Calculated properties

According to EAM (force field), FeNi₆W in P4/mmm, #123 (at 2.5 GPa) has a volume of 11 Å³ per atom.
According to r2SCAN, Mn₂PbSeTe₂ in P3m1, #156 (remark: not the ground state) has a volume of 34 Å³ per atom.
At the PBEsol level, In₂LaPdSi in I4mm, #107 shows a volume of 22 Å³ per atom.
According to PBEsol, Ag₅Zn₂ in P1̄, #2 has a volume of 16 Å³ per atom.
According to PBEsol, Au₇Ni₂ in P3̄1m, #162 (-0.5% uniaxial deformation along [11̄00]) has a volume of 16 Å³ per atom.
At the N12 level, Au₄CaIn₂ in I4/mmm, #139 shows a volume of 21 Å³ per atom.
According to PET-OMat-S (machine-learned potential), CrFe₂Ni₅ in I4/mmm, #139 has a volume of 11 Å³ per atom.
According to PBEsol, Ag₃Al₃Cu in R3m, #160 has a volume of 16 Å³ per atom.
At the HSE03 level, Co₂Ga₄NiY in R3̄m, #166 shows a volume of 15 Å³ per atom.
According to PBEsol, Al₂Ga₂N₅Sc in I4̄m2, #119 has a volume of 12 Å³ per atom.
At the r2SCAN level, Be₂S₃Zn in Cc, #9 shows a volume of 16 Å³ per atom.
According to r2SCAN, Sc2CuInO5 in P3m1 (at 6 GPa) has a volume of 12 Å³ per atom.